## polar o-ZrO₂ with 3.12% of the cations replaced by Sr and 1.56% of the O sites left vacant as compensation, uniform switching with polar-spacer interchange, (111) film, ε_biax = 0%, one quasirandom Zr₃₁SrO₆₃ cell
r²SCAN results
remark: not checked against measurements
energy barrier for polarization reversal: 43.6 meV per formula unit
E_reversed − E_initial (dopants fixed in place): 20.4 meV per formula unit
Ps = ΔP/2 along the c axis: 46.9 μC cm⁻²

## Ce-alloyed polar Pca2₁ ZrO₂ with Ce on 6.25% of cation sites, (111) film with εxx = εyy = +3% in the film plane, one Zr₃₀Ce₂O₆₄ SQS supercell, homogeneous reversal via space group Pbcm, O atoms traversing the cation planes
GGA-PBEsol results
remark: not checked against measurements
energy barrier for polarization reversal: 159.8 meV per formula unit
E_reversed − E_initial (dopants fixed in place): -8.7 meV per formula unit
Ps = ΔP/2 along the c axis: 77.2 μC cm⁻²

## wurtzite Al0.67Sc0.33N with Ga on 8.33% of the cation sites, (0001) film at +2% biaxial strain, one quasi-random Al28Sc16Ga4N48 cell, uniform polarization reversal through the layered hexagonal structure
r²SCAN results
remark: not checked against measurements
energy barrier for polarization reversal: 141.0 meV per formula unit
E_reversed − E_initial (dopants fixed in place): 2.6 meV per formula unit

## wurtzite GaN alloyed with Y at 33.3% of the cation sites, (0001) film, -1% biaxial strain, one Ga₃₂Y₁₆N₄₈ SQS, lowest-barrier unconstrained switching path found, 48 f.u.
HSE06 on r²SCAN+rVV10 geometries results
remark: not checked against measurements
energy barrier for polarization reversal: 47.9 meV per formula unit

## polar o-Hf₀.₅Zr₀.₅O₂ with 6.25% of the cations replaced by La and 1.56% of the O sites left vacant as compensation, (001) film with εxx = εyy = +2% in the film plane, one Hf₁₅Zr₁₅La₂O₆₃ SQS supercell, homogeneous reversal via space group Pbcm, O atoms traversing the cation planes
r²SCAN results
remark: not checked against measurements
energy barrier for polarization reversal: 162.9 meV per formula unit
E_reversed − E_initial (dopants fixed in place): 8.0 meV per formula unit
Ps = ΔP/2 along the c axis: 71.2 μC cm⁻²

## polar orthorhombic (Pca21) ZrO2 with Al on 6.25% of the cation sites, compensating vacancies on 1.56% of the O sites and uncompensated vacancies on 1.56% of the O sites, stress-free, one quasi-random Zr30Al2O62 cell, lowest unconstrained path found for polarization reversal in 32 formula units
HSE06 on r²SCAN+rVV10 geometries results
remark: not checked against measurements; the saddle is unconfirmed; a path that begins at a vacancy wasn't tried
energy barrier for polarization reversal: 72.4 meV per formula unit

## polar o-ZrO₂ with 6.25% of the cations replaced by Nd and 1.56% of the O sites left vacant as compensation, stress-free boundary conditions, one quasirandom Zr₃₀Nd₂O₆₃ simulation cell, whole-cell polarization switching that swaps polar and spacer layers
r²SCAN+rVV10 results
remark: not checked against measurements
energy barrier for polarization reversal: 34.6 meV per formula unit
E_reversed − E_initial (dopants fixed in place): 22.3 meV per formula unit
Ps = ΔP/2 along the c axis: 46.3 μC cm⁻²

## polar orthorhombic (Pca21) HfO2 with In on 18.8% of the cation sites and compensating vacancies on 4.69% of the O sites, stress-free, one quasi-random Hf26In6O61 cell, lowest unconstrained path found for polarization reversal in 32 formula units
r²SCAN results
remark: not checked against measurements
energy barrier for polarization reversal: 44.8 meV per formula unit

## Pca21-phase HfO₂ doped with 6.25% Al and 6.25% Sc (cation-site basis) and containing 3.12% compensating O vacancies (O-site basis), stress-free boundary conditions, one quasirandom Hf₂₈Al₂Sc₂O₆₂ simulation cell, whole-cell polarization switching that swaps polar and spacer layers
HSE06 on r²SCAN+rVV10 geometries results
remark: not checked against measurements
energy barrier for polarization reversal: 40.8 meV per formula unit

## wurtzite AlN with Ca on 8.33% of the cation sites and Si on 8.33% of the cation sites, (0001) film at 0% biaxial strain, one quasi-random Al40Ca4Si4N48 cell, uniform polarization reversal through the layered hexagonal structure
r²SCAN results
remark: not checked against measurements
energy barrier for polarization reversal: 472.0 meV per formula unit
E_reversed − E_initial (dopants fixed in place): 1.9 meV per formula unit
Ps = ΔP/2 along the c axis: 132.5 μC cm⁻²

## Y/F co-substituted polar orthorhombic HfO₂, Y at 12.5% of the cation sublattice and F at 6.25% of the anion sublattice, unstressed, one Hf₂₈Y₄O₆₀F₄ SQS, uniform polarization inversion, polar → tetragonal → reversed polar
HSE06 on r²SCAN+rVV10 geometries results
remark: not checked against measurements
energy barrier for polarization reversal: 79.9 meV per formula unit

## Ge-alloyed polar Pca2₁ Hf₀.₅Zr₀.₅O₂ with Ge on 6.25% of cation sites, uniform switching with polar-spacer interchange, (111) film, ε_biax = -1%, one quasirandom Hf₁₅Zr₁₅Ge₂O₆₄ cell
GGA-PBEsol results
remark: not checked against measurements
energy barrier for polarization reversal: 30.3 meV per formula unit
E_reversed − E_initial (dopants fixed in place): -0.3 meV per formula unit
Ps = ΔP/2 along the c axis: 47.9 μC cm⁻²

## wurtzite AlN with Ca on 4.17% of the cation sites and Zr on 4.17% of the cation sites, stress-free, one quasi-random Al44Ca2Zr2N48 cell, uniform polarization reversal through the layered hexagonal structure
HSE06 on r²SCAN+rVV10 geometries results
remark: not checked against measurements
energy barrier for polarization reversal: 200.2 meV per formula unit

## Pca2₁ HfO₂, (111) film at +3% in-plane biaxial strain, single-domain switching via the tetragonal structure
GGA-PBEsol results
remark: not checked against measurements; the tetragonal structure is no minimum here, so the path may pass by others
energy barrier for polarization reversal: 48.2 meV per formula unit
Ps = ΔP/2 along the c axis: 45.0 μC cm⁻²

## polar o-Hf₀.₅Zr₀.₅O₂ with 6.25% of the cations replaced by Sc and 1.56% of the O sites left vacant as compensation, (001) film, -2% biaxial strain, one Hf₁₅Zr₁₅Sc₂O₆₃ SQS, lowest-barrier unconstrained switching path found, 32 f.u.
HSE06 on r²SCAN+rVV10 geometries results
remark: not checked against measurements; the path passes a structure below both polar states
energy barrier for polarization reversal: 30.7 meV per formula unit

## wurtzite AlN alloyed with In at 8.33% of the cation sites, uniform switching path through layered-hexagonal, (0001) film, ε_biax = -3%, one quasirandom Al₄₄In₄N₄₈ cell
r²SCAN results
remark: not checked against measurements
energy barrier for polarization reversal: 722.3 meV per formula unit
E_reversed − E_initial (dopants fixed in place): 0.1 meV per formula unit
Ps = ΔP/2 along the c axis: 146.7 μC cm⁻²